At the rev-vdW-DF2 level, GeSi6C (No. 25) shows a density of electronic states g(E) within roughly 0.4 eV on either side of the Fermi level of 0.077 states/eV per atom.
At the BEEF-vdW level, Y3AgAl3Ge2 (No. 189) (remark: doubtful: it includes the strain energy of another functional's geometry) shows a formation energy from the elements of -0.60 eV/atom.
At the r2SCAN+rVV10 level, a MgFeF4(001) slab (No. 15) (5.3 Å thick film) shows a net magnetization of 0.67 μ_B/atom.
According to PBEsol+D3(BJ), a Ca dopant on a Sn site in 1T-SnSe2 (sublattice concentration 1/9) has a calculated highest occupied to lowest unoccupied eigenvalue gap of 0.000 eV.